compound  symmetry  system  functional  E$_{vac}$ − E$_{F}$ [eV]
CaCu$_{2}$P$_{2}$  P4/nmm  (100) surface plane, thickness t = 4.0 Å  r2SCAN meta-GGA  4.08